First-principles data

Task: estimate the DD-r2SCAN result for the point defect Ir_Si in quartz (silicon(IV) oxide) in P3221 (net spin 0 μB at charge +1 and 1 μB at charge 0, in a metastable form at charge 0).
Answer: mass-weighted structural difference ΔQ = (Σ m_i ΔR_i²)^½ between charge states +1 and 0 4.27 amu^½ Å and maximum ionic displacement between the +1 and 0 charge states 0.35 Å